Task: estimate the DFT-HSE06 result for the vanadium-on-tin defect in a suspended monolayer of 1T-SnS$_2$ (remark: such sites, shapes and spins missed their lab check).
Answer: net spin moment (charge -2) 3 μB, distance from the V atom to its nearest neighbour, S (charge -2) 2.52 Å and Bader charge of the V atom (charge -2) 1.40 e

Q: What does DFT-HSE06 give for Si-site C near the boundary between SiO$_2$ and polar-face 4H-SiC (2.3 Å into amorphous SiO$_2$ from interface 2 (C face, (000$\bar{1}$), of 4H-SiC), site bonded to 4 O) (remark: one site in one model; involves a charge that breaks a bond of the interface's own)?
A: The net spin moment (charge state -2) is 0.00 μB, the length of the C atom's shortest bond, to O (charge state -2) is 1.375 Å and the intrinsic atomic orbital (IAO) charge of the C atom (charge state -2) is 0.81 e.

Q: What does DFT-HSE06 give for a Si vacancy near the interface of pseudomorphic Si on Si$_{0.75}$Ge$_{0.25}$(001) (interface 1, 2.1 Å into Si$_{0.75}$Ge$_{0.25}$, 4×Si coordination) (remark: one site in one model)?
A: The net spin moment (charge state -2) is 0.00 μB and the shortest distance across the vacancy, Si-Si (charge state -2) is 2.58 Å.

Q: What does DFT-HSE06 give for an O vacancy near the interface of SiO2 on Ge(001) (5.3 Å into the amorphous SiO2 from interface 2, at a site bonded to 2 Si) (remark: one site in one model)?
A: The net spin moment (charge state +2) is 0.00 μB and the shortest distance across the vacancy, Si-Si (charge state +2) is 3.95 Å.

Task: estimate the DFT-HSE06 result for interstitial O near the monoclinic HfO$_2$(001)/amorphous SiO$_2$ interface (depth of 5.5 Å in amorphous SiO$_2$ from interface 1, 1 O neighbor(s) in charge state +2, 2 Si neighbor(s) in charge state -2) (remark: one site in one model; the defect moves or rebonds away from this site).
Answer: net spin moment (charge state 0) 0.00 μB, length of the O atom's shortest bond, to Si (charge state 0) 1.597 Å and intrinsic atomic orbital (IAO) charge of the O atom (charge state 0) -0.91 e

Task: estimate the DFT-HSE06 result for free-standing 2H-MoTe$_2$ monolayer with La at the Mo site (remark: the spin is unsure; may be a broken-symmetry spin state; such sites, shapes and spins missed their lab check).
Answer: net spin moment (charge +1) 0.0 μB, net spin moment (charge 0) 1 μB and net spin moment (charge -1) 0.0 μB

Task: estimate the DFT-HSE06 result for near-interfacial O_i defect in an a-HfO$_2$/a-InGaZnO$_4$ stack (d = 0.0 Å from interface 1 into the a-HfO$_2$, bonded to 2 O (charge +2), bonded to 1 Ga, 1 Hf and 1 Zn (charge -2)) (remark: one site in one model).
Answer: net spin moment (charge state +1) 1 μB, length of the O atom's shortest bond, to O (charge state +1) 1.307 Å, intrinsic atomic orbital (IAO) charge of the O atom (charge state +1) -0.23 e and largest Hirshfeld spin of one atom, on O (charge state +1) 0.49 μB

Q: What does DFT-HSE06 give for nitrogen on the oxygen site with added hydrogen near the interface of a-Al$_2$O$_3$ on a-InGaZn$_4$O$_7$ (0.3 Å into the a-Al$_2$O$_3$ from interface 1) (remark: one site in one model)?
A: The net spin moment (charge state -1) is 1 μB and the largest Hirshfeld spin of one atom, on N (charge state -1) is 0.57 μB.

Task: estimate the DFT-HSE06 result for an O vacancy with added H and OH near the interface of SiO2 on Si(001) (model 3) (0.4 Å into the a-SiO$_2$ from interface 1) (remark: one site in one model; its depth differs with its charge).
Answer: net spin moment (charge state +2) 0.00 μB

Task: estimate the DFT-HSE06 result for an O vacancy with 2 N in place of 2 O beside it near the interface of amorphous SiO2 on amorphous InGaZnO4 (0.7 Å into the amorphous InGaZnO4 from interface 2) (remark: one site in one model; its depth differs with its charge).
Answer: net spin moment (charge state +2) 2 μB and largest Hirshfeld spin of one atom, on N (charge state +2) 1.55 μB

Task: estimate the DFT-HSE06 result for C_Si near the 4H-SiC(0001)/Al$_2$O$_3$ interface (4H-SiC (0001) (Si face) against Al$_2$O$_3$, interface 1, 1.0 Å deep on the 4H-SiC side, C_3O_1 site) (remark: one site in one model).
Answer: net spin moment (charge state -1) 1 μB, length of the C atom's shortest bond, to C (charge state -1) 1.559 Å, intrinsic atomic orbital (IAO) charge of the C atom (charge state -1) 0.03 e and largest Hirshfeld spin of one atom, on C (charge state -1) 0.53 μB

Q: What does DFT-HSE06 give for a regular Hf atom (as a self-trapping site) near the interface of amorphous HfO2 on amorphous In3GaZn2O8 (2.4 Å from interface 1 in a-HfO$_2$, coordinated by 6 O) (remark: one site in one model)?
A: The net spin moment (charge state +2) is 0.00 μB.

Task: estimate the DFT-HSE06 result for nitrogen on the oxygen site with added hydrogen near the interface of a-HfO$_2$ on a-InGa$_3$Zn$_2$O$_8$ (2.3 Å into the a-InGa$_3$Zn$_2$O$_8$ from interface 1) (remark: one site in one model).
Answer: net spin moment (charge state 0) 0.00 μB

Task: estimate the DFT-HSE06 result for interstitial C near the interface of Si4O5N2 on Si(001) (0.7 Å into the Si from interface 2, bonded to 1 H + 3 Si at charge +2, bonded to 3 Si at charge -2) (remark: one site in one model; the defect moves or rebonds away from this site).
Answer: net spin moment (charge state +1) 1 μB, length of the C atom's shortest bond, to H (charge state +1) 1.089 Å, intrinsic atomic orbital (IAO) charge of the C atom (charge state +1) -0.98 e and largest Hirshfeld spin of one atom, on Si (charge state +1) 0.27 μB

Q: What does DFT-HSE06 give for a Ga vacancy near the Al$_2$SiO$_5$/GaN(0001) interface (6.1 Å deep in GaN from interface 1, the Ga-polar (0001) face of GaN in contact with Al$_2$SiO$_5$, 4-fold N coordinated) (remark: one site in one model; a broken-symmetry spin state)?
A: The net spin moment (charge state +1) is 0.00 μB, the shortest distance across the vacancy, N-N (charge state +1) is 3.61 Å and the largest Hirshfeld spin of one atom, on N (charge state +1) is -0.76 μB.

Task: estimate the rev-vdW-DF2 on r²SCAN+rVV10 geometries result for one N atom on free-standing graphene with a trivacancy (at the point of landing) (remark: bonds of the sheet break open).
Answer: net spin moment 1 μB

Q: What does DFT-HSE06 give for a Si vacancy near the SiO$_2$/Si$_{0.75}$Ge$_{0.25}$(001) interface (Si$_{0.75}$Ge$_{0.25}$ strained to Si) (z = 2.2 Å into Si$_{0.75}$Ge$_{0.25}$, with z = 0 at interface 1, site surrounded by 1 Ge and 3 Si nearest neighbours) (remark: one site in one model)?
A: The net spin moment (charge state 0) is 0.00 μB and the shortest distance across the vacancy, Si-Ge (charge state 0) is 2.49 Å.

Task: estimate the DFT-HSE06 result for an As vacancy near the interface of pseudomorphic In$_{0.5}$Al$_{0.5}$As on In$_{0.5}$Ga$_{0.5}$As(001) (z = 9.5 Å into In$_{0.5}$Ga$_{0.5}$As, with z = 0 at interface 2, site surrounded by 2 Ga and 2 In nearest neighbours) (remark: one site in one model).
Answer: net spin moment (charge state +1) 0.00 μB and shortest distance across the vacancy, In-In (charge state +1) 3.05 Å

Q: What does DFT-HSE06 give for an O vacancy with added H and F near the interface of amorphous Al2O3 on β-Ga2O3(-201) (interface 1, 1.1 Å deep in β-Ga$_2$O$_3$) (remark: one site in one model; its depth differs with its charge)?
A: The net spin moment (charge state +2) is 0.00 μB.

Q: What does DFT-HSE06 give for an O vacancy with added F near the interface of amorphous Al2O3 on amorphous SiO2 (1.7 Å into the amorphous SiO2 from interface 1) (remark: one site in one model)?
A: The net spin moment (charge state 0) is 1 μB, the length of the F atom's shortest bond, to Si (charge state 0) is 1.570 Å, the intrinsic atomic orbital (IAO) charge of the F atom (charge state 0) is -0.52 e and the largest Hirshfeld spin of one atom, on Si (charge state 0) is 0.31 μB.

Q: What does DFT-HSE06 give for Se-site Si in free-standing 1T-ZrSe$_2$ single layer (remark: such sites, shapes and spins missed their lab check)?
A: The net spin moment (charge +2) is 0.0 μB, the distance from the Si atom to its nearest neighbour, Se (charge +2) is 2.39 Å, the Bader charge of the Si atom (charge +2) is 0.22 e, the net spin moment (charge 0) is 0.0 μB, the distance from the Si atom to its nearest neighbour, Se (charge 0) is 2.36 Å and the Bader charge of the Si atom (charge 0) is -0.39 e.

Q: What does DFT-HSE06 give for interstitial H near SiO$_2$ on polar Al$_{0.25}$Ga$_{0.75}$N faces (z = 4.8 Å into the Al$_{0.25}$Ga$_{0.75}$N from interface 2, Al$_{0.25}$Ga$_{0.75}$N N face (000$\bar{1}$) against SiO$_2$, coordination 1 N (q = +1) and 3 Al (q = -1)) (remark: one site in one model)?
A: The net spin moment (charge state 0) is 1 μB, the intrinsic atomic orbital (IAO) charge of the H atom (charge state 0) is 0.03 e and the largest Hirshfeld spin of one atom, on H (charge state 0) is 0.32 μB.

Task: estimate the DFT-HSE06 result for an O vacancy near the interface of a HfO$_2$ and SiO$_2$ bilayer on Si(110), HfO$_2$ outermost (SiO$_2$ side of interface 1 between the upper Si(110) surface and amorphous SiO$_2$, depth 1.2 Å, site coordinated to 2 Si) (remark: one site in one model).
Answer: net spin moment (charge state -1) 1 μB, shortest distance across the vacancy, Si-Si (charge state -1) 2.44 Å and largest Hirshfeld spin of one atom, on Si (charge state -1) 0.32 μB

Task: estimate the DFT-HSE06 result for missing O atom with N added, near the boundary of amorphous Al$_2$O$_3$ on amorphous InGaZnO$_4$ (2.0 Å into the a-Al$_2$O$_3$ from interface 1) (remark: one site in one model; the defect moves or rebonds away from this site).
Answer: net spin moment (charge state +4) 1 μB, length of the N atom's shortest bond, to O (charge state +4) 1.306 Å, intrinsic atomic orbital (IAO) charge of the N atom (charge state +4) 0.13 e and largest Hirshfeld spin of one atom, on N (charge state +4) 0.50 μB

Q: What does DFT-HSE06 give for an O vacancy with added 2 H near the interface of HfO2 on Ge(001) (0.4 Å into the amorphous HfO2 from interface 1, the upper (001) face of Ge against HfO2) (remark: one site in one model)?
A: The net spin moment (charge state +1) is 1 μB and the largest Hirshfeld spin of one atom, on Ge (charge state +1) is 0.42 μB.

Q: What does DFT-HSE06 give for In_Al defect near the interface between amorphous Al$_2$O$_3$ and the amorphous InGa$_3$Zn$_2$O$_8$ beneath it (2.3 Å from interface 2 in a-Al$_2$O$_3$, coordinated by 4 O) (remark: one site in one model)?
A: The net spin moment (charge state +2) is 0.00 μB, the length of the In atom's shortest bond, to O (charge state +2) is 2.017 Å and the intrinsic atomic orbital (IAO) charge of the In atom (charge state +2) is 1.33 e.

Q: What does DFT-HSE06 give for interstitial O near the interface of SiO2 on GaN(1-100) (0.5 Å into the amorphous SiO2 from interface 1, bonded to 2 Si at charge 0, bonded to 2 Si at charge -2) (remark: one site in one model; the defect moves or rebonds away from this site)?
A: The net spin moment (charge state -2) is 0.00 μB, the length of the O atom's shortest bond, to Si (charge state -2) is 1.609 Å and the intrinsic atomic orbital (IAO) charge of the O atom (charge state -2) is -0.90 e.

Task: estimate the DFT-HSE06 result for N on As's site with added H near the interface of Al2O3 on As-terminated In0.5Ga0.5As(001) (3.8 Å beneath the top (001) surface of In$_{0.5}$Ga$_{0.5}$As, As-terminated, in contact with Al$_2$O$_3$, interface 1) (remark: one site in one model).
Answer: net spin moment (charge state +1) 0.00 μB

Q: What does DFT-HSE06 give for interstitial O near the interface of orthorhombic Hf0.5Zr0.5O2(100) on amorphous SiO2 (1.6 Å into the orthorhombic Hf0.5Zr0.5O2 from interface 2, bonded to 2 Hf + 1 O + 1 Zr at charge +2, bonded to 1 Hf + 2 Zr at charge -2) (remark: one site in one model)?
A: The net spin moment (charge state 0) is 0.00 μB, the length of the O atom's shortest bond, to O (charge state 0) is 1.430 Å and the intrinsic atomic orbital (IAO) charge of the O atom (charge state 0) is -0.44 e.

Task: estimate the DFT-HSE06 result for interstitial H near the Si(111)/Si$_3$N$_4$ interface (Δz = 5.8 Å into Si from interface 1, 2 Si bonded in the +1 state, 1 Si in the -1 state) (remark: one site in one model).
Answer: net spin moment (charge state +1) 0.00 μB, length of the H atom's shortest bond, to Si (charge state +1) 1.614 Å and intrinsic atomic orbital (IAO) charge of the H atom (charge state +1) -0.12 e

Task: estimate the DFT-HSE06 result for near-interfacial O_i defect in an a-HfO$_2$/a-In$_2$O$_3$ stack (1.7 Å into the amorphous HfO2 from interface 2, bonded to 2 In + 1 O at charge +2, bonded to 2 Hf + 1 In at charge -2) (remark: one site in one model; the defect moves or rebonds away from this site).
Answer: net spin moment (charge state -1) 1 μB, length of the O atom's shortest bond, to Hf (charge state -1) 2.033 Å, intrinsic atomic orbital (IAO) charge of the O atom (charge state -1) -0.81 e and largest Hirshfeld spin of one atom, on O (charge state -1) 0.53 μB

Q: What does DFT-HSE06 give for tungsten on the zinc site with added hydrogen near the interface of a-HfO$_2$ on a-InGaZn$_4$O$_7$ (2.7 Å into the a-InGaZn$_4$O$_7$ from interface 1) (remark: one site in one model; its depth differs with its charge)?
A: The net spin moment (charge state +5) is 0.00 μB.